With LDA, we obtain for Sc2Te3 (C2/c, No. 15) a density of states within about 0.2 eV of the Fermi level of 0.051 states/eV per atom.
Calculations on Al3Ir2PdZr3 (P-62m, No. 189) with HSEsol yield a density of states within about 0.2 eV of the Fermi level of 0.373 states/eV per atom.
Calculations on Sc2RuCo3 (R-3m) with HISS yield a density of states within about 0.2 eV of the Fermi level of 0.376 states/eV per atom, a spin polarisation near the Fermi level of -14.95 % and a largest spin moment on one atom of 2.157 μB.
Calculations on AgLa2Sr (P4mm, No. 99) with SG4 yield a density of states within about 0.2 eV of the Fermi level of 1.173 states/eV per atom.
With r2SCAN+rVV10, we obtain for Ti3N2 (R3m) (on the lattice of Hf3N2) a density of states within about 0.2 eV of the Fermi level of 0.745 states/eV per atom.
Calculations on AlNb (P213, No. 198) (lattice parameters set to NbSn values) with WC yield a density of states within about 0.2 eV of the Fermi level of 1.039 states/eV per atom.
With SCAN+rVV10, we obtain for CGeSi2 (Fmm2, No. 42) (-2.4% strain along the [001] axis, no transverse cell relaxation) a density of states within about 0.2 eV of the Fermi level of 0.029 states/eV per atom, an energy relative to the unstrained cell of 6.407 meV/atom and a uniaxial stress, positive in tension of -5.242 GPa.
With HSE06, we obtain for white tin (Sn) (-1.2% axial strain in the [100] direction) a density of states within about 0.2 eV of the Fermi level of 0.401 states/eV per atom, a mean Fermi velocity of 14.75 10⁵ m/s and a uniaxial stress, positive in tension of -0.730 GPa.
Calculations on Au3Mo (Pmmn, No. 59) with r²SCAN yield a density of states within about 0.2 eV of the Fermi level of 0.741 states/eV per atom, a spin polarisation near the Fermi level of 40.27 % and a largest spin moment on one atom of 2.292 μB.
Calculations on fluorite-type Al2Pt with GGA-PBEsol yield a density of states within about 0.2 eV of the Fermi level of 0.394 states/eV per atom and a mean Fermi velocity of 9.939 10⁵ m/s.
With HSE12+SOC, we obtain for Ge3TaTi2 (P2/m, No. 10) a density of states within about 0.2 eV of the Fermi level of 0.527 states/eV per atom.
Calculations on Sc2Ru3Ga (Cmmm) (on the lattice of Sc2Ru3Sn) with r2SCAN+SOC yield a density of states within about 0.2 eV of the Fermi level of 0.939 states/eV per atom.
Calculations on MnSc2O (R3m) with LDA yield a density of states within about 0.2 eV of the Fermi level of 0.754 states/eV per atom, a mean Fermi velocity of 2.473 10⁵ m/s, a spin polarisation near the Fermi level of -17.11 % and a largest spin moment on one atom of 3.538 μB.
With HSE06, we obtain for Al2MgSrZn (I-4m2, No. 119) a density of states within about 0.2 eV of the Fermi level of 0.385 states/eV per atom.
Calculations on CuGaSr (P63/mmc, No. 194) with HSE06 yield a density of states within about 0.2 eV of the Fermi level of 0.672 states/eV per atom.
Calculations on AuRu2Y3 (P4/mmm, No. 123) (-1.5% axial strain in the [100] direction) with r2SCAN+rVV10 yield a density of states within about 0.2 eV of the Fermi level of 0.482 states/eV per atom, an energy relative to the unstrained cell of 1.757 meV/atom and a uniaxial stress, positive in tension of -2.015 GPa.